Formula, Symmetry, Method, Result
CaFe3O13P3, "P21/m, No. 11", r2SCAN+U, elastic stiffness constant C11 128 GPa; elastic stiffness constant C12 63.0 GPa; elastic stiffness constant C13 67.6 GPa; elastic stiffness constant C22 255 GPa; elastic stiffness constant C23 62.5 GPa; elastic stiffness constant C33 184 GPa
In5Br3Cl2, "C2/m, No. 12", r2SCAN+rVV10, 5s-projected electron count per In site in the occupied bands 1.8; mean energy of the filled indium 5s states measured from the valence band edge -3.01 eV; 5p-projected electron count per In site in the occupied bands 0.9; 4p-projected electron count per Br site in the occupied bands 5.3; mean energy of the filled bromine 4p states measured from the valence band edge -2.86 eV; 3p-projected electron count per Cl site in the occupied bands 5.4
Ni2ScB, "P6222, No. 180", DFT (r2SCAN), 3d-projected electron count per Sc site in the occupied bands 1.8; barycentre of the filled part of the Sc 3d band referenced to the Fermi energy -2.49 eV; 3d-projected electron count per Ni site in the occupied bands 8.8; barycentre of the filled part of the Ni 3d band referenced to the Fermi energy -2.43 eV; 2p-projected electron count per B site in the occupied bands 2.8; barycentre of the filled part of the B 2p band referenced to the Fermi energy -3.87 eV
CoCu6F12, "P-1, No. 2", r2SCAN+U, Cu 3d partial density of states at the Fermi level per eV per Cu atom 0.96; Co 3d partial density of states at the Fermi level per eV per Co atom 0.015; F 2p partial density of states at the Fermi level per eV per F atom 0.078
Rh5PtTe8, "F-43m, No. 216", DFT (r2SCAN), Rh–Te nearest-neighbor distance 2.54 angstrom; Pt–Te nearest-neighbor distance 2.58 angstrom
Cs3OsO5, Cmcm, DFT (r2SCAN), 5p-projected electron count per Cs site in the occupied bands 5.9; mean energy of the filled cesium 5p states measured from the valence band edge -8.87 eV; 5d-projected electron count per Os site in the occupied bands 4.9; mean energy of the filled osmium 5d states measured from the valence band edge -6.65 eV; 2p-projected electron count per O site in the occupied bands 4.9; mean energy of the filled oxygen 2p states measured from the valence band edge -3.86 eV
CuSe2O5 (copper diselenite), "P21/c, No. 14", r2SCAN+U, mean atoms-in-molecules (AIM) basin volume for Cu 9.9 Å^3; mean atoms-in-molecules (AIM) basin volume for Se 15.6 Å^3; mean atoms-in-molecules (AIM) basin volume for O 14.2 Å^3
Rb2LaNb2O7Cl, P4/mmm, DFT (r2SCAN), B/G 1.95; longitudinal wave velocity 4.69 km/s; transverse acoustic velocity 2.59 km/s; Debye velocity 2.88 km/s; T_Debye 331 K; amorphous limit of the lattice thermal conductivity 0.81 W/m-K
PuNa2Br6, "Pnnm, No. 58", r2SCAN+rVV10, magnetic moment on the plutonium atom 4.01 μ_B
cubic perovskite rubidium germanium iodide, -, r2SCAN+rVV10 shifted to the HSE06 gap, static refractive index n(0) 3.12; electronic dielectric constant 9.74; refractive index at 589 nm 3.31; direct optical absorption onset E_onset at 1 μm⁻¹ 0.69 eV; theoretical onset energy in excess of the band gap Eg 0.06 eV; direct optical absorption onset E_onset at 10 μm⁻¹ 1.53 eV
ScNi2RhB, P4/mmm, DFT (r2SCAN), density of states at the Fermi level 0.65 per eV per atom
La6As3P2Te, "C2/m, No. 12", r2SCAN+rVV10, theoretical E_gap 0.00 eV